Simulation summary

Calculations on the tetragonal VNi$_3$(112)/rhombohedral Ga$_2$O$_3$(0001) contact with r2SCAN+rVV10 with HSE06 band edges (remark: this method failed a lab check: a barrier's change between two metals on one substrate) yield an electron barrier of 1.16 eV and a hole barrier of 3.48 eV. Calculations on a Si channel with an a-Mg$_{0.9}$P$_{0.1}$O$_{1.15}$ dielectric with r2SCAN with hybrid band edges (remark: a learned potential made the glass; this method failed its lab check) yield an electron barrier of 1.872 eV and a hole barrier of 3.289 eV. With r2SCAN+rVV10 with HSE06 band edges, we obtain for the cubic ZrN(100)/cubic Ge(100) contact (remark: this method failed a lab check: a barrier's change between two metals on one substrate) an electron barrier of 0.87 eV and a hole barrier of -0.20 eV. With r2SCAN+rVV10 with HSE06 band edges, we obtain for the hexagonal AuSn(10$\bar{1}$1)/tetragonal AlGaAs$_2$(100) [zincblende (110)] contact (remark: this method failed a lab check: a barrier's change between two metals on one substrate) an electron barrier of 1.08 eV and a hole barrier of 0.67 eV. Calculations on Nb$_2$AlC in contact with Ge(110) with r2SCAN with HSE06 band edges (remark: this method failed its lab check) yield an electron barrier of 0.40 eV and a hole barrier of 0.25 eV. With r2SCAN+rVV10 with HSE06 band edges, we obtain for the 3C-Ag(111)/B3 AlSb(110) contact (remark: this method failed a lab check: a barrier's change between two metals on one substrate) an electron barrier of 1.03 eV and a hole barrier of 0.53 eV. With r2SCAN+rVV10 with HSE06 band edges, we obtain for the cubic ZrN(100)/trigonal Cs$_2$PtC$_2$(11$\bar{2}$0) contact (remark: this method failed a lab check: a barrier's change between two metals on one substrate) an electron barrier of 0.05 eV and a hole barrier of 1.47 eV. Calculations on MgO(001) with a Pb(111) overlayer with r2SCAN+rVV10 with HSE06 band edges yield an electron barrier of 3.66 eV. With r2SCAN+rVV10 with HSE06 band edges, we obtain for the trigonal Sc$_2$C(0001)/orthorhombic RuGa$_2$(111) contact (remark: this method failed a lab check: a barrier's change between two metals on one substrate) an electron barrier of 0.83 eV and a hole barrier of -0.24 eV. With r2SCAN with HSE06 band edges, we obtain for InBi in contact with Ge(110) (remark: this method failed its lab check) an electron barrier of 0.74 eV and a hole barrier of -0.08 eV. With r²SCAN, we obtain for the interface of TaSi2(10-10) on Si(001) (remark: an idealized interface; this method failed its lab check) an electron barrier of 0.43 eV and a hole barrier of 0.35 eV. With HSE06, we obtain for Se in place of Ge at the interface of NiGe(101) on Ge(111) (1.79×10¹⁴ per cm²) (remark: an idealized interface; the same calculation in r2SCAN failed its lab check) an electron barrier of 0.37 eV and a hole barrier of 0.38 eV. Calculations on MnPt$_3$ in contact with 3C-SiC(110) with r2SCAN with HSE06 band edges (remark: this method failed its lab check) yield an electron barrier of 0.78 eV and a hole barrier of 1.44 eV. With r2SCAN+rVV10 with HSE06 band edges, we obtain for P63/mmc Ta2GaC(0001) on P-3m1 Pr2O2S(0001) (remark: this method failed a lab check: a barrier's change between two metals on one substrate; 4f levels left out) an electron barrier of 0.69 eV and a hole barrier of 3.19 eV. Calculations on Mg$_2$Y in contact with GaN(10$\bar{1}$0) with r2SCAN with HSE06 band edges (remark: this method failed its lab check) yield an electron barrier of 1.17 eV and a hole barrier of 1.98 eV. Calculations on Zr$_3$Si$_2$ in contact with Si(111), with interfacial Sn with r2SCAN with HSE06 band edges (remark: this method failed its lab check) yield an electron barrier of 0.41 eV and a hole barrier of 0.71 eV. Calculations on the face-centered cubic Pt(100)/tetragonal SrO$_2$(001) contact with r2SCAN+rVV10 with HSE06 band edges (remark: this method failed a lab check: a barrier's change between two metals on one substrate) yield an electron barrier of 3.02 eV and a hole barrier of 1.69 eV. With r2SCAN with HSE06 band edges, we obtain for LaC$_2$ in contact with 4H-SiC(000$\bar{1}$) (remark: this method failed its lab check) an electron barrier of 2.04 eV and a hole barrier of 1.09 eV. With r2SCAN with HSE06 band edges, we obtain for TaSi$_2$ in contact with O-terminated diamond(100) (remark: this method failed its lab check) an electron barrier of 2.82 eV and a hole barrier of 2.48 eV. Calculations on Be5Au on AlGaSb2(110) with r2SCAN with HSE06 band edges (remark: this method failed its lab check) yield an electron barrier of 0.33 eV and a hole barrier of 0.52 eV. With r2SCAN+rVV10 with HSE06 band edges, we obtain for the hexagonal Hf$_3$Al$_3$C$_5$(0001)/trigonal La$_2$O$_3$(0001) contact (remark: this method failed a lab check: a barrier's change between two metals on one substrate) an electron barrier of 0.41 eV and a hole barrier of 4.86 eV. Calculations on the cubic TaN(100)/trirutile-type MgTa$_2$O$_6$(100) contact with r2SCAN+rVV10 with HSE06 band edges (remark: this method failed a lab check: a barrier's change between two metals on one substrate) yield an electron barrier of 0.33 eV and a hole barrier of 4.12 eV. With r²SCAN, we obtain for an interstitial Cl atom at the interface between C54-TiSi$_2$(010) and the Si(001) substrate (1.35×10¹⁴ cm⁻²) (remark: another sort of site lies lower; a lone dopant may differ; an idealized interface; this method failed its lab check) an electron barrier of 0.22 eV and a hole barrier of 0.56 eV. Calculations on I4/m Zr5Te4(100) on P213 FeSi(110) with r2SCAN+rVV10 with HSE06 band edges (remark: this method failed a lab check: a barrier's change between two metals on one substrate) yield an electron barrier of 0.77 eV and a hole barrier of 0.68 eV. With r2SCAN with HSE06 band edges, we obtain for Ir$_2$Si in contact with β-Ga$_2$O$_3$(001) (remark: this method failed its lab check) an electron barrier of 0.34 eV and a hole barrier of 3.85 eV. Calculations on the tetragonal NbRu(110)/monoclinic SrAl$_4$O$_7$(001) contact with r2SCAN+rVV10 with HSE06 band edges (remark: this method failed a lab check: a barrier's change between two metals on one substrate) yield an electron barrier of 1.55 eV and a hole barrier of 4.04 eV. Calculations on MgY in contact with diamond(111) with r2SCAN with HSE06 band edges (remark: this method failed its lab check) yield an electron barrier of 4.48 eV and a hole barrier of 0.82 eV. With r2SCAN+rVV10 with HSE06 band edges, we obtain for the tetragonal YB$_4$(100)/orthorhombic HfGeTe$_4$(010) contact (remark: this method failed a lab check: a barrier's change between two metals on one substrate) an electron barrier of 0.24 eV and a hole barrier of 0.41 eV. With r2SCAN with HSE06 band edges, we obtain for Yb in contact with 3C-SiC(100) (remark: this method failed its lab check) an electron barrier of 0.44 eV and a hole barrier of 1.78 eV. Calculations on Nb$_2$O$_5$(111) with a Ru(0001) overlayer with r2SCAN+rVV10 with HSE06 band edges yield an electron barrier of 0.56 eV. With r2SCAN with HSE06 band edges, we obtain for ScRu in contact with AlGaN$_2$(0001) (remark: this method failed its lab check) an electron barrier of 2.26 eV and a hole barrier of 1.92 eV. Calculations on Sm in contact with β-Ga$_2$O$_3$(100) with r2SCAN with HSE06 band edges (remark: this method failed its lab check; 4f levels left out) yield an electron barrier of 0.36 eV and a hole barrier of 3.83 eV.